Simulation summary

Q: What does non-spin-polarized r²SCAN+rVV10//rev-vdW-DF2 in VASP give for CF$_3$C(O)O* → CF$_3$CO* + O* on Rh(211) (remark: the same calculation in rev-vdW-DF2 missed its lab check; these minima needn't be the lowest)?
A: The E$_{TS}$ − E$_{min}$, with min the local minimum just before the transition state is 0.405 eV and the intrinsic reverse barrier from the local minimum adjoining the transition state on the product side is 0.551 eV.

Task: estimate the r²SCAN on HSE06 geometries result for a phosphorus–oxygen defect pair (P$_\text{Si}$–O$_\text{i}$) in low quartz (SiO$_2$) (charge 0, spin 1/2, about C2 symmetry, nucleus: Si with 4 O at 1.61 to 1.62 Å, 3.2 Å from the atom with the most spin, mean of 2 alike) (remark: the isotropic part lacks core polarization).
Answer: isotropic part of the ²⁹Si hyperfine tensor 5.44 MHz and ²⁹Si dipolar hyperfine coupling T (A∥ = a$_{iso}$ + 2T) -0.47 MHz